First-principles data

| Crystal | Space group | Case | Functional | Remark | Result |
|---|---|---|---|---|---|
| Al2O3 film on the Al0.25Ga0.75N(0001) substrate | - | Al atom (bonded to 1 O at 1.81 Å and 3 N at 1.89 to 1.91 Å; bonded to the added O; 1.7 Å into the Al0.25Ga0.75N from the interface at the N face (000-1) of Al0.25Ga0.75N) at an N dangling bond (backed by two Ga and one Al) with O in place of the N (charge 0; 1.2 Å into the Al0.25Ga0.75N from the interface at the N face (000-1) of Al0.25Ga0.75N) in a stack | HSE06 ΔSCF | atoms' shifts narrowly missed their lab check; one small model of the interface; the glass has partly ordered; the frozen core made Al's shifts 12% off in test molecules | Al 2p XPS chemical shift relative to the average binding energy inside defect-free Al0.25Ga0.75N 0.42 eV |
| h-BN | P63/mmc | Al on B's site next to B on N's site, at the measured lattice, charge -2, atom: Al with 2 N at 1.77 Å and 1 B at 1.88 Å, part of the defect | r2SCAN ΔSCF | such values missed their lab check, which had only other elements | Al 2p core-level shift with respect to Al_B in the 0 charge state -2.54 eV; initial-state term of ΔEB(Al 2p) (reference: Al on the B site, defect charge 0) -2.05 eV; Al 2p XPS shift due to final-state effects (referenced to aluminum substituting for boron in the 0 charge state) -0.49 eV |
| amorphous Al2O3 on an amorphous In3GaZn2O8 substrate | - | Al atom (bonded to 3 O at 1.81 to 1.84 Å and 1 Al at 2.77 Å; 1.5 Å from the defect's centre; 2.0 Å into the amorphous Al2O3 from the interface) at an O vacancy (charge 0; 2.1 Å into the amorphous Al2O3 from the interface) in a stack | PBEsol ΔSCF on HSE06 geometries | atoms' shifts narrowly missed their lab check; one small model of the interface; the frozen core made Al's shifts 12% off in test molecules | Al 2p core-level shift with respect to the mean binding energy in the interior of a-Al2O3 without the defect -0.65 eV; initial-state term of the Al 2p XPS chemical shift, measured from the mean peak position within the amorphous Al2O3 layer of the model without the defect 0.07 eV; Al 2p CLS, screening part (ref. mean line inside defect-free a-Al2O3) -0.72 eV |
| monoclinic ZrO2 | P21/c | Al on Zr's site next to La on Zr's site, charge -2, atom: Al with 6 O at 1.84 to 2.11 Å, part of the defect | PBEsol ΔSCF on r2SCAN geometries | such values missed their lab check, which had only other elements | Al 2p core-level shift with respect to Al_Zr in the -1 charge state -0.39 eV |
| zircon-type ZrSiO4 | - | complex formed by Al on the Si site and P on the Si site, charge 0, atom: Al with 4 O at 1.72 to 1.73 Å, part of the defect | PBEsol ΔSCF on r2SCAN geometries | such values missed their lab check, which had only other elements | Al 2p core-level shift with respect to Al_Si in the -1 charge state 0.26 eV |
| Al2O3 layer on the 4H-SiC(0001) surface | - | Al atom (bonded to 3 O at 1.81 to 1.91 Å and 1 Al at 2.48 Å; 1.9 Å from the defect's centre; 5.0 Å into the amorphous Al2O3 from the interface at the C face (000-1) of 4H-SiC) at an O vacancy (charge 0; 5.3 Å into the amorphous Al2O3 from the interface at the C face (000-1) of 4H-SiC) in a stack | PBEsol ΔSCF on HSE06 geometries | atoms' shifts narrowly missed their lab check; one small model of the interface; the frozen core made Al's shifts 12% off in test molecules | ΔBE (Al 2p, same atom, with defect minus without) -1.39 eV; Al 2p chemical shift due to initial-state effects, relative to the same atom in the defect-free system -0.84 eV; core-hole screening contribution to the Al 2p shift with respect to the same atom in the absence of the defect -0.55 eV |
| Si(001)–Al2O3 interface | - | Al atom (bonded to 3 O at 1.73 to 1.84 Å and 1 Al at 2.46 Å; 1.6 Å from the defect's centre; 7.2 Å into the amorphous Al2O3 from the other interface) at an O vacancy (charge 0; 6.7 Å into the amorphous Al2O3 from the interface) in a stack | PBEsol ΔSCF on HSE06 geometries | atoms' shifts narrowly missed their lab check; one small model of the interface; includes a wider rearrangement of the stack; the frozen core made Al's shifts 12% off in test molecules | ΔBE (Al 2p, same atom, with defect minus without) -1.23 eV; Al 2p chemical shift due to initial-state effects, relative to the same atom in the defect-free system -0.68 eV; core-hole screening contribution to the Al 2p shift with respect to the same atom in the absence of the defect -0.55 eV |
| Al2O3 on As-terminated In0.5Ga0.5As(001) | - | Al atom (bonded to 1 F at 1.71 Å and 4 O at 1.82 to 2.05 Å; bonded to the added F; 2.2 Å into the amorphous Al2O3 from the interface) at an As dangling bond (backed by one As, one Ga and one In) with added F (charge -1; spin moment 1 μB; 0.2 Å into the In0.5Ga0.5As from the interface) in a stack | r2SCAN ΔSCF on HSE06 geometries | atoms' shifts narrowly missed their lab check; one small model of the interface; the alloy is an ordered stand-in; the mean of any spin-split line; the passivant doesn't stay bonded at the defect; the defect has rebonded away from its first site; the frozen core made Al's shifts 12% off in test molecules | Al 2p core-level shift with respect to the mean binding energy in the interior of a-Al2O3 without the defect -0.88 eV |
| zinc-blende AlAs | - | complex formed by an As vacancy and an interstitial H atom, charge 0, atom: Al with 3 As at 2.47 to 2.65 Å and 1 Al at 2.95 Å, 2.1 Å from the defect | PBEsol ΔSCF on r2SCAN geometries | such values missed their lab check, which had only other elements; one k-point can split like atoms by about 0.3 eV | binding-energy shift of the Al 2p photoemission peak from its position in the defect-free material -0.12 eV |
| amorphous Al2O3 on an amorphous InGaZnO4 substrate | - | Al atom (bonded to 4 O at 1.74 to 2.15 Å and 1 S at 2.35 Å; bonded to the added S; 3.3 Å into the amorphous Al2O3 from the interface) at an O vacancy with added S (charge +2; 5.6 Å into the amorphous Al2O3 from the interface) in a stack | r2SCAN ΔSCF on HSE06 geometries | atoms' shifts narrowly missed their lab check; one small model of the interface; includes a wider rearrangement of the stack; the frozen core made Al's shifts 12% off in test molecules | ΔBE (Al 2p, same atom, with defect minus without) 0.69 eV |
| amorphous HfO2 on an amorphous Al2O3 substrate | - | Al atom (bonded to 5 O at 1.84 to 1.93 Å; 4.0 Å from the defect's centre; 5.0 Å into the amorphous Al2O3 from the other interface) at interstitial H (charge +1; 4.9 Å into the amorphous Al2O3 from the interface) in a stack | r2SCAN ΔSCF on HSE06 geometries | atoms' shifts narrowly missed their lab check; one small model of the interface; the frozen core made Al's shifts 12% off in test molecules | Al 2p core-level shift with respect to the mean binding energy in the interior of a-Al2O3 without the defect 0.56 eV |
| amorphous Al2O3 on an amorphous SiO2 substrate | - | Al atom (bonded to 3 O at 1.67 to 1.78 Å and 1 F at 1.76 Å; bonded to the added F; 1.2 Å into the amorphous Al2O3 from the interface) at an O vacancy with added 2 F (charge 0; 1.8 Å into the amorphous Al2O3 from the interface) in a stack | PBEsol ΔSCF on HSE06 geometries | atoms' shifts narrowly missed their lab check; one small model of the interface; includes a wider rearrangement of the stack; the frozen core made Al's shifts 12% off in test molecules | Al 2p core-level shift with respect to the mean binding energy in the interior of a-Al2O3 without the defect 0.79 eV; initial-state term of the Al 2p XPS chemical shift, measured from the mean peak position within the amorphous Al2O3 layer of the model without the defect 0.50 eV; Al 2p CLS, screening part (ref. mean line inside defect-free a-Al2O3) 0.29 eV |
| hafnium zirconium oxide (HfZrO4) | #7 | complex formed by Al on the Zr site and Y on the Hf site, polar orthorhombic phase, Hf and Zr in alternate (001) planes, charge 0, atom: Al with 6 O at 1.84 to 2.08 Å, part of the defect | r2SCAN ΔSCF | such values missed their lab check, which had only other elements | Al 2p core-level shift with respect to Al_Hf in the -1 charge state 0.16 eV; initial-state term of ΔEB(Al 2p) (reference: Al on the Hf site, defect charge -1) 0.07 eV; Al 2p XPS shift due to final-state effects (referenced to aluminum substituting for hafnium in the -1 charge state) 0.09 eV |
| cubic Sc2O3 | Ia-3 | Al on Sc's site next to a vacancy of O, charge 0, on the Sc site with 6 O at 2.12 Å, atom: Al with 5 O at 1.90 to 1.97 Å, part of the defect | HSE06 ΔSCF on r2SCAN geometries | such values missed their lab check, which had only other elements | Al 2p core-level shift with respect to Al_Sc in the 0 charge state -0.45 eV |
| Ti3AlC(001)/a-HfO2/Ti3AlC(001) MIM structure | - | Al atom (bonded to 8 Ti at 2.69 to 3.12 Å, 1 Hf at 2.79 Å and 1 La at 3.18 Å; bonded to the added La; in the electrode's outer plane) at La on Hf's site (2.7 Å into the amorphous HfO2 from the electrode's outer plane) in a stack | PBEsol ΔSCF on r2SCAN geometries | atoms' shifts narrowly missed their lab check; one small model of the interface; the stack's own moments are left out; the frozen core made Al's shifts 12% off in test molecules | ΔEB(Al 2p) relative to the electrode-interior average without the defect -0.52 eV; Al 2p initial-state shift with respect to the average binding energy in the electrode interior of the defect-free stack -0.42 eV; final-state (FS) part of the aluminum 2p photoemission shift from the average line inside the electrode before the defect is introduced -0.10 eV |
| Al2O3 film on the GaN(0001) substrate | - | Al atom (bonded to 1 H at 1.61 Å and 4 O at 1.83 to 1.99 Å; bonded to the added H; 4.7 Å into the amorphous Al2O3 from the interface at the Ga face (0001) of GaN) at interstitial H (charge -1; 4.2 Å into the amorphous Al2O3 from the interface at the Ga face (0001) of GaN) in a stack | r2SCAN ΔSCF on HSE06 geometries | atoms' shifts narrowly missed their lab check; one small model of the interface; the glass has partly ordered; the frozen core made Al's shifts 12% off in test molecules | Al 2p core-level shift with respect to the mean binding energy in the interior of a-Al2O3 without the defect -1.04 eV |
| coherently strained Al0.25Ga0.75N on GaN(0001) | - | Al atom (bonded to 3 N at 1.81 Å; 2.4 Å from the defect's centre; 6.0 Å into the Al0.25Ga0.75N from the interface at the N face (000-1) of GaN) at an N vacancy (charge +3; 6.1 Å into the Al0.25Ga0.75N from the interface at the Ga face (0001) of GaN) in a stack | HSE06 ΔSCF | atoms' shifts narrowly missed their lab check; one small model of the interface; the alloy is an ordered stand-in; the frozen core made Al's shifts 12% off in test molecules | ΔBE (Al 2p, same atom, with defect minus without) 1.83 eV |
| Si3N4 on the polar faces of Al0.25Ga0.75N | - | Al atom (bonded to 1 H at 1.76 Å and 4 N at 1.93 to 1.98 Å; bonded to the added H; 5.8 Å into the Al0.25Ga0.75N from the interface at the metal face (0001) of Al0.25Ga0.75N) at interstitial H (charge -1; 5.1 Å into the Al0.25Ga0.75N from the interface at the metal face (0001) of Al0.25Ga0.75N) in a stack | r2SCAN ΔSCF on HSE06 geometries | atoms' shifts narrowly missed their lab check; one small model of the interface; the frozen core made Al's shifts 12% off in test molecules | Al 2p XPS chemical shift relative to the average binding energy inside defect-free Al0.25Ga0.75N -0.66 eV |
| α-Al2O3 | #167 | complex formed by La on the Al site and interstitial O, charge -2, atom: Al with 6 O at 1.77 to 2.31 Å, 3.9 Å from the defect | HSE06 ΔSCF on r2SCAN geometries | such values missed their lab check, which had only other elements | binding-energy shift of the Al 2p photoemission peak from its position in the defect-free material -0.68 eV |
| pseudomorphic Al0.25Ga0.75As on GaAs(001) | - | Al atom (bonded to 4 As at 2.44 to 2.47 Å; 3.2 Å from the defect's centre; 3.5 Å into the Al0.25Ga0.75As from the interface) at interstitial H (charge +1; 5.6 Å into the Al0.25Ga0.75As from the interface) in a stack | HSE06 ΔSCF | atoms' shifts narrowly missed their lab check; one small model of the interface; the alloy is an ordered stand-in; the frozen core made Al's shifts 12% off in test molecules | ΔBE (Al 2p, same atom, with defect minus without) 0.32 eV |
| A-La2O3 | - | complex formed by Al on the La site and Ge on the La site, charge -1, atom: Al with 4 O at 1.77 to 1.83 Å, part of the defect | r2SCAN ΔSCF | such values missed their lab check, which had only other elements | Al 2p core-level shift with respect to Al_La in the 0 charge state -0.18 eV; initial-state term of ΔEB(Al 2p) (reference: Al on the La site, defect charge 0) -0.17 eV; Al 2p XPS shift due to final-state effects (referenced to aluminum substituting for lanthanum in the 0 charge state) -0.01 eV |
| amorphous Al2O3 between W(110) electrodes with 6.2 more O per nm² | - | Al atom (bonded to 4 O at 1.75 to 1.88 Å and 1 H at 1.80 Å; bonded to the added H; 2.8 Å into the amorphous Al2O3 from the electrode's outer plane) at H on O's site (1.5 Å into the amorphous Al2O3 from the electrode's outer plane) in a stack | r2SCAN ΔSCF | atoms' shifts narrowly missed their lab check; one small model of the interface; the stack has a lower, rebuilt form; includes a wider rearrangement of the stack; atoms move off their sites; the frozen core made Al's shifts 12% off in test molecules | ΔBE (Al 2p, same atom, with defect minus without) -0.25 eV |
| amorphous Al2O3/monolayer MoS2 stack | - | Al atom (bonded to 3 O at 1.68 to 1.81 Å and 1 S at 2.41 Å; bonded to the added S; 2.0 Å into the amorphous Al2O3 from the interface) at S on O's site (charge +2; 0.6 Å into the amorphous Al2O3 from the interface) in a stack | r2SCAN ΔSCF on HSE06+D3(BJ) geometries | atoms' shifts narrowly missed their lab check; one small model of the interface; includes a wider rearrangement of the stack; atoms move off their sites; the frozen core made Al's shifts 12% off in test molecules | ΔBE (Al 2p, same atom, with defect minus without) 0.93 eV |
| 4H-SiC | - | complex formed by Al on the Si site and O on the C site, 4H polytype, charge +1, on the Si site with 4 C at 1.88 to 1.89 Å and the C site with 4 Si at 1.88 to 1.90 Å, atom: Al with 3 C at 1.94 Å and 1 O at 2.07 Å, part of the defect | HSE06 ΔSCF on r2SCAN geometries | such values missed their lab check, which had only other elements | Al 2p core-level shift with respect to Al_Si in the -1 charge state 1.88 eV |